DFT results

monoclinic MgCdVO4 (magnesium cadmium vanadium oxide) (Cm, no. 8) by HSE06 => avg. distance from Mg to its 5 NNs 2.040 angstrom, avg. distance from Cd to its 5 NNs 2.270 angstrom